Calculated properties

Within r²SCAN, Zr₇UB₁₆ [#191] is found to have a shear modulus of 209 GPa and a Young's modulus of 482 GPa.

Sn2SbTe [R-3m] was studied in r²SCAN+rVV10, where its shear modulus equals 15 GPa and its Young's modulus equals 40 GPa.